reaction MoO2(acac)2* + O* → MoO2(acac)* + CH3C(O)2CHC(CH3)O* on Mo(111), acac: acetylacetonate by rev-vdW-DF2 (remark: the saddle is only one stage's, and another may be higher; the barrier may be too low, as DFT didn't follow the whole path; DFT didn't follow the whole path) → E_ZPE(TS) − E_ZPE(IS) 0.04 eV
GaAs, N in an interstitial position, charge state +1, Cs symmetry by r2SCAN meta-GGA (remark: the structure may be metastable in r2SCAN) → d(N–Ga) at the defect (64-atom host supercell, 1 k-point) 1.859 Å, net spin magnetic moment 0 μB
Ga interface diffusion at the Cu(111) ∥ β-Si3N4(0001) CSL interface, lattices matched 9:1 by surface cells, in-plane rotation 0°, Si3N4 lattice strained to fit by -0.3% and -0.3% by DFT (PBEsol) (remark: the same calculation in r2SCAN missed its lab check; an idealized interface) → E_seg relative to the most stable bulk Cu site (negative = bound) -0.17 eV
Rh(C2H4)2(O2C5H7) adsorbed on Al-precovered Rh(111) at 11.4 Al nm⁻², 1.57 nm² cell, acac: acetylacetonate by rev-vdW-DF2 (remark: the surface itself rearranges; it may split as it lands; the layer has a lower arrangement that the search missed; the search may have missed a lower arrangement of the layer) → shortest Rh–Al bond length between adsorbate and surface 2.51 Å, shortest C–Al bond length between adsorbate and surface 1.99 Å, shortest O–Al bond length between adsorbate and surface 1.83 Å, longest Rh-C bond length in the adsorbate 2.22 Å, longest carbon-carbon bond length in the adsorbate 1.53 Å, longest C-O bond length in the adsorbate 1.50 Å
gas-phase conversion of InHF2 to InH2F via protonolysis by H2 with release of HF by ωB97X-D3(BJ) → length of the newly formed In–H bond in the first product 1.70 Å, Mayer bond order between the newly bonded In and H atoms in the first product 0.95, Hirshfeld atomic charge of indium in product 1 0.63 e, interatomic distance R(H-F) of the newly created bond in the second product 0.93 Å, MBO of the newly formed H–F bond in product 2 0.97
a-In–Ga–Zn–O with cation ratio In:Ga:Zn = 1:1:2, O atom (bonded to 2 Ga and 1 Zn; 3.62 Å from the defect) at an O vacancy with one H 3.7 Å away (charge -1; as H on metal; the missing O was bonded to 2 Ga and 1 Zn; the metals nearest to the vacant site are Zn at 1.4 Å, In at 1.9 Å, Zn at 2.3 Å, Ga at 3.0 Å and Zn at 3.3 Å) by HSE06 on r²SCAN geometries (remark: such values missed their lab check; a learned potential made the glass; metals trap two of the electrons, and in HSE06 such forms are almost never as stable as charge +1) → ¹⁷O QCC (C_Q) 5.24 MHz
wurtzite AlN (P63mc), Ru on Al's site, charge 0, spin 1/2, about C1 symmetry, nucleus: Ru with 4 N at 2.01 to 2.10 Å, part of the defect and with the most spin by r²SCAN on HSE06 geometries (remark: transition-metal guests' couplings missed their lab check; the orbital term is left out, and may be large) → ¹⁰¹Ru Fermi-contact hyperfine parameter 61.9 MHz, ¹⁰¹Ru anisotropic hyperfine constant b (A∥ = a + 2b) 22.5 MHz
low-density amorphous structure of InGaZnO4 at 4.75 grams per cubic centimetre, O atom (bonded to 3 Ga; 2.52 Å from the defect) at an O vacancy holding one H (charge +1; as H on metal; the missing O was bonded to 2 In and 1 Ga; nearest metals Ga at 1.7 Å, In at 2.2 Å, In at 2.3 Å, Ga at 3.0 Å and Zn at 3.1 Å) by r2SCAN meta-GGA (remark: such values missed their lab check; a learned potential made the glass) → ¹⁷O QCC (C_Q) 6.02 MHz, η (EFG) 0.28
Si, pair made of substitutional Ge and N in an interstitial position, M_tot = 1 μ_B at q = 0, M_tot = 0 μ_B at q = -1, metastable state at q = -1 by HISS (remark: such values missed their lab check) → free-to-bound emission linewidth at 0 K (hole capture in charge state -1) 0.17 eV
bare Cu(110), reaction ZnEt2 → ZnEt* + Et* (dissociative adsorption), 1.08 nm² cell by transition-state theory on rev-vdW-DF2//r²SCAN+rVV10 (remark: r2SCAN+rVV10 missed its lab check on barriers) → log10 k (s⁻¹) for barrier crossing from the adsorbed state, 100 °C 11.3, log10 k (s⁻¹) for barrier crossing from the adsorbed state, 200 °C 11.6, log10 k (s⁻¹) for barrier crossing from the adsorbed state, 300 °C 11.8, log10 k (s⁻¹) for barrier crossing from the adsorbed state, 400 °C 12.0
TiO2(001) (anatase, hydroxylated, terminal OH at 4.7 nm⁻²), surface O atom (bonded to Ti, and to Si of the adsorbate; accepting an H bond from O; 0.1 Å above the adsorbate-free surface's top heavy atom) beside the adsorbed product of the step O-H* + SiH2Cl2 → O-SiH2Cl* + HCl, adsorbate coverage of 0.78 per nm² by PBEsol ΔSCF on r²SCAN+rVV10 geometries (remark: its lab check passed, but had no case like this; the real surface's full reconstruction is left out; the product may have lower forms) → O 1s BE (vs. E_vac of the adsorbate-free surface, one-point calibration to experiment) 536.71 eV, O 1s core-level shift with respect to the substrate line 1.02 eV
W(110) + 10.6 I/nm² (adsorbed on the bare surface), 0.85 nm² surface cell by RPBE//r²SCAN+rVV10 (remark: a rebuilt layer, which a real surface needn't reach; r2SCAN+rVV10 missed its lab check on level shifts) → WF 5.10 eV, ΔΦ relative to the unmodified surface 0.46 eV